- NH3* → NH2* + H* on Rh(111) precovered with 2.0 CH2CHCH2/nm², 1.01 nm² of surface per periodic cell: r²SCAN+rVV10//rev-vdW-DF2 (remark: not checked against measurements; the slab's lower magnetic state isn't used) energy change of the surface reaction, each species adsorbed on its own -0.10 eV
- amorphous oxide with a metal composition of In:Ga:Zn = 5:1:3, In atom (bonded to 5 O; 3.09 Å from the defect) at interstitial H (charge +1; as a hydroxyl; nearest metals Zn at 2.4 Å, In at 2.6 Å, Ga at 2.6 Å, In at 2.8 Å and In at 3.1 Å): r²SCAN (remark: not checked against measurements; a learned potential made the glass; without the cell's charged background, about 0.2 eV higher per unit of positive charge; with the core hole its sign may differ) In 1s binding energy shift in the initial-state approximation, relative to the In mean in the pristine film 0.35 eV, ΔEB(In 1s, initial state) with respect to the same site in the defect-free cell 0.20 eV